When a (001)-oriented surface of potassium bismuth oxide (K3BiO) [#12] is calculated with r2SCAN+rVV10, the ionization energy is 2.34 eV. We ran r2SCAN+rVV10 on a (021)-oriented surface of LiSr4AgAs2Te2 [#59] and found that its ionization energy is 3.55 eV. When a (001)-oriented surface of SiSe2 (silicon diselenide) [#14] is calculated with DFT-r2SCAN, the ionization energy is 6.08 eV. When the (100) surface of Ba3GeO5 [P4/ncc] is calculated with DFT-r2SCAN, the ionization energy is 3.39 eV. When the (010) surface of B4AsP3 [Pmn21] is calculated with r2SCAN+rVV10, the ionization energy is 5.06 eV. We ran DFT-r2SCAN on a (101)-oriented surface of Li4CuGa2SbS8 [#111] and found that its ionization energy is 5.71 eV. We ran r2SCAN+rVV10 on a (10-2)-oriented surface of SnCl4 (tin tetrachloride) [#14] and found that its ionization energy is 8.32 eV. We ran r2SCAN+rVV10 on a (110)-oriented surface of chalcopyrite copper gallium telluride [#122] and found that its ionization energy is 4.88 eV.